Calculated properties

With MACE-MPA-0 (machine-learned potential), we obtain for Y2AlCoIr2 in C2/m, no. 12 a bulk modulus B of 137 GPa.
With SevenNet-0 (machine-learned potential), we obtain for Ti3MoCu2 in P4/mmm, no. 123 a bulk modulus B of 123 GPa.
With PET-MAD-S 1.6 (machine-learned potential), we obtain for Nb8Mo in I4/mmm a bulk modulus B of 114 GPa.
Calculations on Cs2K2CdAs2 in R-3m with hybrid DFT (HSE06) yield a bulk modulus B of 14 GPa.